DFT results

A Ga atom (bonded to 4 O; 3.77 Å from the defect) at an O vacancy (charge 0; the missing O was bonded to 1 Ga and 2 Zn; nearest metals Zn at 1.5 Å, Ga at 1.7 Å, Zn at 1.9 Å, Ga at 3.2 Å and In at 3.6 Å) in non-crystalline In–Ga–Zn oxide with [In]:[Ga]:[Zn] = 1:4:1 was studied in HSE06 on r²SCAN geometries (remark: such values missed their lab check; a learned potential made the glass; includes a lasting rearrangement of the glass; the sign means little, as η is near 1), where its quadrupole interaction constant C_Q of the ⁷¹Ga nucleus equals -25.3 MHz. Within LAK on r²SCAN geometries, a Ga atom (neighbours O at 1.85, 1.86, 1.89, 1.91 and 2.05 Å; nearest metal Ga at 2.79 Å; 2.59 Å from the defect) at interstitial H (charge +1; as a hydroxyl; nearest metals Ga at 2.3 Å, Ga at 2.6 Å, Ga at 2.8 Å, Ga at 2.8 Å and Ga at 2.8 Å) in a-InGaO (In:Ga = 1:5) (remark: such values missed their lab check; a learned potential made the glass) is found to have a quadrupole interaction constant C_Q of the ⁷¹Ga nucleus of -5.1 MHz and a quadrupolar asymmetry of 0.45. Within DFT-r2SCAN, a Ga atom (bonded to 4 O; 3.62 Å from the defect) at an O vacancy (charge +2; the missing O was bonded to 2 Ga and 1 Zn; nearest metals Ga at 1.8 Å, Zn at 2.4 Å, Ga at 2.5 Å, Ga at 3.2 Å and Ga at 3.5 Å) in a-GaZnO (Ga:Zn = 5:1) (remark: such values missed their lab check; a learned potential made the glass) is found to have a quadrupole interaction constant C_Q of the ⁷¹Ga nucleus of 23.9 MHz and a quadrupolar asymmetry of 0.57. A Ga atom (bonded to 4 O and 1 H; to 4 O without the defect; 1.90 Å from the defect) at an O vacancy with one H 2.3 Å away (charge -1; as H on metal; the missing O was bonded to 3 Ga; the metals nearest to the vacant site are Ga at 1.0 Å, Ga at 1.7 Å, Ga at 3.0 Å, Ga at 3.5 Å and Ga at 3.6 Å) in amorphous Ga2O3 was studied in HSE06 on r²SCAN geometries (remark: such values missed their lab check; a learned potential made the glass; metals trap two of the electrons; includes a lasting rearrangement of the glass), where its quadrupole interaction constant C_Q of the ⁷¹Ga nucleus equals -20.2 MHz. Within HSE06 on r²SCAN geometries, a Ga atom (bonded to 5 O; 3.00 Å from the defect) at interstitial H (charge -1; as H on metal; nearest metals Ga at 1.8 Å, In at 2.0 Å, In at 2.1 Å, Ga at 3.0 Å and Ga at 3.6 Å) in a-InGaO (In:Ga = 1:2) (remark: such values missed their lab check; a learned potential made the glass; usually not the lowest form at this charge) is found to have a quadrupole interaction constant C_Q of the ⁷¹Ga nucleus of -10.2 MHz. Within HSE06 on r²SCAN geometries, a Ga atom (bonded to 4 O at 1.79 to 1.88 Å) in a-GaZnO (Ga:Zn = 1:1) (quenched structure 6, no defects) (remark: such values missed their lab check; a learned potential made the glass) is found to have a quadrupole interaction constant C_Q of the ⁷¹Ga nucleus of -20.6 MHz. Within LAK on r²SCAN geometries, a Ga atom (bonded to 4 O; 3.60 Å from the defect) at an O vacancy (charge +2; the missing O was bonded to 2 Ga and 1 Zn; nearest metals Ga at 2.0 Å, Ga at 2.3 Å, Zn at 2.5 Å, Ga at 3.1 Å and Ga at 3.4 Å) in a-GaZnO (Ga:Zn = 2:1) (remark: such values missed their lab check; a learned potential made the glass; includes a lasting rearrangement of the glass) is found to have a quadrupole interaction constant C_Q of the ⁷¹Ga nucleus of 24.2 MHz. Within HSE06 on r²SCAN geometries, a Ga atom (bonded to 4 O; 3.54 Å from the defect) at an O vacancy with one H 3.0 Å away (charge -1; as H on metal; the missing O was bonded to 2 Ga and 1 Zn; the metals nearest to the vacant site are Zn at 1.8 Å, In at 2.0 Å, In at 2.5 Å, Ga at 3.3 Å and Ga at 3.5 Å) in non-crystalline In–Ga–Zn oxide with [In]:[Ga]:[Zn] = 2:3:1 (remark: such values missed their lab check; a learned potential made the glass; metals trap two of the electrons, and in HSE06 such forms are almost never as stable as charge +1; includes a lasting rearrangement of the glass) is found to have a quadrupole interaction constant C_Q of the ⁷¹Ga nucleus of 12.5 MHz.